Computed values

Compound & Symmetry & Case & Theory & Remark & Result \\
\hline
Al ad-cluster of 6 atoms on Mo(110) & - & lowest-energy 3D or upright configuration & r²SCAN+rVV10 & - & shortest Al-Al distance in the cluster 2.56 Å; shortest adsorbate–Mo(surface) distance 2.52 Å; net spin magnetization of the cluster by Hirshfeld partitioning 0.0 Bohr magnetons; cluster/support interaction energy with the isolated cluster kept at its adsorbed geometry (positive for attraction) 15.47 eV \\
tetragonal KNbO$_{3}$(001) thin film (space group P4mm) with rhodium (001) top and bottom electrodes shorted together & - & 17 cation planes thick, ending in KO, fcc Rh strained to fit the film, abrupt single-domain model & LDA on r²SCAN+rVV10 geometries & not checked against measurements; a band edge is near the Fermi level in r2SCAN+rVV10, so carriers may spill into the film & out-of-plane internal field E$_{int}$ in the film (positive if parallel to the polarization) -1.8 MV/cm \\
amorphous In2O3 & - & In atom (bonded to 5 O at 2.02 to 2.47 Å), defect-free, quenched sample 2 & r²SCAN & such values missed their lab check, which had only other elements; a learned potential made the glass & ¹¹⁵In quadrupolar coupling constant C_Q -388 MHz; electric field gradient asymmetry parameter 0.69 \\
InGaZnO$_{4}$ & P2/m, no. 10 & Be$_{\mathrm{i}}$ center, cation-ordered cell, lowest-energy image of the migration path & HSE06 & a rival form or path lies close; not checked against measurements & lowest principal value of the force dipole tensor at defect charge q = +2, Fermi level at the top of the valence band (positive when it dilates the crystal) -3.5 eV; intermediate principal double-force moment of the defect (elastic dipole, positive = expansive), charge +2, Fermi level at the top of the valence band 3.2 eV; maximum principal elastic dipole, charge +2, E$_{F}$ − E$_{VBM}$ = 0 (positive for expansion) 22.8 eV \\
CH$_{2}$CNH on the Si-terminated (111) surface of NiSi$_{2}$ & - & - & r²SCAN+rVV10//rev-vdW-DF2 & the same calculation in rev-vdW-DF2 missed its lab check on binding energies & adsorption free energy in the harmonic approximation at 200 °C and 10 Pa -0.82 eV; adsorption free energy in the harmonic approximation at 300 °C and 10 Pa -0.52 eV; adsorption free energy in the harmonic approximation at 400 °C and 10 Pa -0.24 eV \\
single layer of MoS$_{2}$ & - & one impact of a neutral 25 eV He atom, target at 0 K, bombarded at normal incidence, line of incidence 1.44 and 1.89 Å from two S atoms in the top surface plane, depth zero at the highest host atom, negative on the vacuum side & r²SCAN molecular dynamics & one trajectory, not a mean & increase in potential energy at t = 69.6 fs 0.41 eV \\
I⁻ formation from gaseous CCl$_{2}$I by electron-induced ion-pair dissociation, leaving CCl$_{2}$⁺ & - & - & r²SCAN-D4//ωB97X-D3(BJ) & not checked against measurements & 0 K thermochemical threshold energy 7.72 eV \\
4H-SiC & P6$_{3}$mc, no. 186 & Rh$_{\mathrm{i}}$ center, μ$_{tot}$(q = +2) = 1 μB, μ$_{tot}$(q = +1) = 2 μB & HISS & the spin is unsure; such values missed their lab check & E(q = +2, R$_{eq}$ of q = +1) − E(q = +2, R$_{eq}$ of q = +2) 0.51 eV; Huang-Rhys parameter for charge state +2, from the relaxed geometry of charge state +1 9.0; effective harmonic phonon energy of the q = +2 potential energy curve in the +2/+1 configuration coordinate diagram 51 meV; E(q = +1, R$_{eq}$ of q = +2) − E(q = +1, R$_{eq}$ of q = +1) 0.47 eV; Huang-Rhys parameter for charge state +1, from the relaxed geometry of charge state +2 8.8; effective harmonic phonon energy of the q = +1 potential energy curve in the +2/+1 configuration coordinate diagram 48 meV \\
amorphous Ga-Zn mixed oxide with a molar Ga-to-Zn ratio of 1:5 & - & H atom (neighbours Zn at 1.72 Å (which has 3 O), Zn at 1.75 Å (3 O), Zn at 2.00 Å (2 O); nearest O at 2.49 and 2.79 Å) at an O vacancy holding one H (charge -1; as H on metal; the missing O was bonded to 4 Zn; nearest metals Zn at 1.4 Å, Zn at 1.6 Å, Zn at 1.8 Å, Zn at 2.2 Å and Zn at 3.6 Å) & LAK on r²SCAN geometries & such values missed their lab check, which had only other elements; a learned potential made the glass; metals trap two of the electrons, and in HSE06 such forms are almost never as stable as charge +1 & ²H quadrupolar coupling constant (C_Q) -0.040 MHz; electric field gradient asymmetry parameter 0.13 \\
Ir & Fm$\bar{3}$m, no. 225 & unsupported 0.68-nm-thick nanosheet with (110) faces, made, 5 ML thick & PBEsol + non-self-consistent spin-orbit coupling on rescaled r²SCAN geometries & functionals differ widely on its moments & electronic density of states at the Fermi energy, N(E$_{F}$) 1.71 states/(eV atom) \\
hydroxylated monoclinic HfO2(001), with 7.6 bridging OH per nm² & - & recoil ejection of OH from the surface, kick along the outward normal to the group OH as a whole, which has 2 O-Hf bonds to the surface and whose O lies 0.51 Å below the highest atom, 1.06 nm² cell at 0 K & HSE06 on r²SCAN geometries & not checked against measurements & frozen-geometry removal energy E$_{rem}$ of neutral OH 5.96 eV \\
Al$_{2}$O$_{3}$ & R$\bar{3}$c, no. 167 & corundum phase, strained along the (10$\bar{1}$0) normal, zero transverse strain & r²SCAN & - & d(Al–O) of the most stretched bond at tensile strain ε = 13.4% 2.304 Å; d(Al–O) of the most stretched bond at tensile strain ε = 15% 2.395 Å; d(Al–O) of the most stretched bond at tensile strain ε = 18% 2.595 Å \\